Q: What does DFT-PBE give for cubic potassium hexafluoroarsenate(V) (space group Fm-3m)?
A: The formation energy is -2.42 eV per atom.

Q: What does DFT-r2SCAN give for rhombohedral Cu5AuSi (space group R-3m)?
A: The formation energy is 0.10 eV per atom.